We ran r²SCAN on tetragonal In$_{2}$B$_{2}$PAs$_{3}$ (space group P-4m2) and found that its volume is 20 Å³ per atom.
When YAsO (space group Imm2) is calculated with LDA, the volume is 17 Å³ per atom.
When tetragonal AgCu$_{2}$Al$_{4}$ (space group I4mm) is calculated with PET-MAD-S 1.6 (machine-learned potential), the volume is 15 Å³ per atom.
When a neutral H interstitial in Hf2Rh6C (space group Fm-3m) (36-atom cell, from the pure elements) is calculated with GGA-PBEsol, the formation energy is 0.2 eV.
We ran r²SCAN on monoclinic Ga$_{2}$Al$_{10}$SiAs$_{5}$Sb$_{6}$ (space group Cm) (close pair) (remark: doubtful: the reference from which the result counts may be unsound) and found that its interaction energy of the pair (negative for attraction) is -0.046 eV.
When silicon at the phosphorus position in trigonal InGaPSb (space group P3m1) (1 in 9) is calculated with HSE06, the calculated widest gap near the Fermi level is 0.644 eV and the calculated gap between filled and empty levels is 0.000 eV.
When the (100) orthorhombic Rb$_{2}$PtTe$_{2}$ surface (space group Immm) (10.0 Å film) is calculated with GGA-PBEsol (remark: doubtful), the work function is 3.4 eV.
We ran LAK on triclinic Cd$_{2}$BiSbAs$_{2}$O$_{10}$ (space group P1) (remark: doubtful: it includes the strain energy of another functional's geometry) and found that its energy of mixing from CdBiAsO5 and CdSbAsO5 in the P-1 structure is -3.203 meV/atom.
We ran PET-MAD-S 1.6 (machine-learned potential) on tetragonal BeZnSi$_{2}$As$_{4}$ (space group I-4) and found that its bulk modulus is 74 GPa.
We ran r²SCAN on the (010) monoclinic Sc$_{6}$SiSe$_{5}$ surface (space group C2/m) (11.5 Å film) and found that its surface energy is 0.9 J/m².
We ran GGA-PBEsol on the (10-10) hexagonal ZrFeSb surface (space group P6$_{3}$mc) (11.2 Å film) and found that its density of states within about 0.2 eV of the Fermi level is 0.968 states/eV per atom, its spin polarisation near the Fermi level is -19.07 % and its largest spin moment on one atom is 2.472 μB.
When neutral cadmium on the zinc site in tetragonal Mg$_{2}$CdZn$_{2}$Se$_{5}$ (space group I-4m2) (30-atom cell, from the pure elements) is calculated with GGA-PBEsol, the formation energy is 0.2 eV.
When gallium at the aluminum position (4-fold site) in monoclinic La$_{2}$PdAl$_{2}$ (space group C2/m) (1 in 12) is calculated with GGA-PBEsol, the substitution energy is -0.2 eV.
When a slab model of the (010) surface of ZrRuIn (about 12 Å thick ({001} on the underlying tetragonal axes)) is calculated with HSE12s, the calculated band gap is 0.0 eV.
When the (010) orthorhombic IrSi surface (8.1 Å film) is calculated with r²SCAN+SOC (remark: doubtful: it includes the strain energy of another functional's geometry), the surface energy is 2.0 J/m².
We ran WC on monoclinic Rb$_{2}$Se$_{5}$ (space group C2/m) and found that its bulk modulus is 21 GPa.
When gold at the platinum position (next to 11 Pt and 1 Ti) in tetragonal TiPt$_{8}$ (space group I4/mmm) (12.5% Au) is calculated with r²SCAN+SOC, the density of states within about 0.4 eV of the Fermi level is 0.788 states/eV per atom.
When copper at the zinc position in triclinic ZnIn$_{3}$AsTe$_{4}$ (space group P1) (1 in 4) is calculated with r²SCAN+D3(BJ)-ATM+SOC (remark: doubtful: it includes the strain energy of another functional's geometry), the substitution energy is 1.2 eV.
We ran r²SCAN on the neutral oxygen vacancy (site 1 of 4) in orthorhombic Sn$_{3}$GeO$_{8}$ (space group Pmmm) (24-atom cell) and found that its mean outward shift of the defect site's first shell of neighbours is -0.037 Å and its largest shift of a host atom is 0.119 Å.
We ran EAM (force field) on the (110) tetragonal Au$_{4}$Al$_{3}$ surface (space group I4/mmm) (4.9 Å film) and found that its surface energy is 0.9 J/m².
When the (001) monoclinic CsO$_{3}$ surface (space group P2$_{1}$/c) (7.7 Å film) is calculated with TASK (remark: doubtful: the cells may differ in a second way, such as a distortion that only some of them made, so their differences needn't come from the stated change), the calculated smallest direct gap is 0.781 eV.
When Ag6BiSbS4Se4 (space group P1) is calculated with PET-MAD-S 1.6 (machine-learned potential), the volume is 26 Å³ per atom.
We ran SCAN on rhombohedral Pt$_{6}$TeSe$_{5}$ (space group R32) (remark: doubtful: it includes the strain energy of another functional's geometry) and found that its energy of mixing from PtTe and PtSe in the P63/mmc structure is -8.140 meV/atom.
When tetragonal RbAgBr$_{3}$ (space group I4/m) is calculated with BEEF-vdW, the volume is 34 Å³ per atom.
When phosphorus at the sulfur position (next to 2 Ac, 1 La and 3 Rb) in monoclinic Rb$_{2}$AcLaS$_{4}$ (space group P2/m) (1 in 16) is calculated with r²SCAN, the substitution energy is 3.5 eV.
We ran r²SCAN+rVV10 on monoclinic TaRu$_{6}$Al$_{5}$ (space group C2/m) and found that its density of states within about 0.4 eV of the Fermi level is 0.618 states/eV per atom.
When the (110) cubic ScZrRuIr surface (space group F-43m) (6.8 Å film) is calculated with optB88-vdW (remark: doubtful: it includes the strain energy of another functional's geometry), the surface energy is 2.2 J/m².
When cubic Ti$_{6}$In$_{2}$N (space group Fm-3m) is calculated with GGA-PBEsol, the volume is 16 Å³ per atom.
When the neutral gold vacancy (site 2 of 3) in orthorhombic Pd$_{2}$Au$_{5}$Ag (space group Pbam) (32-atom cell) is calculated with HSE06, the density of states within about 0.4 eV of the Fermi level is 0.241 states/eV per atom.
When the neutral cesium vacancy (next to 2 Br and 4 Cl) in cubic Cs$_{4}$Cl$_{3}$Br (space group Pm-3m) (32-atom cell) is calculated with mTASK, the largest spin moment on one atom is 0.124 μB.
When the (100) tetragonal Nb$_{5}$Pd$_{2}$ surface (space group I4/mmm) (8.2 Å film) is calculated with HSE06, the density of states within about 0.2 eV of the Fermi level is 0.768 states/eV per atom.
When the (11-20) trigonal Mg$_{2}$Ti$_{4}$CN surface (space group P-3m1) (7.6 Å film) is calculated with GGA-PBEsol, the surface energy is 2.1 J/m².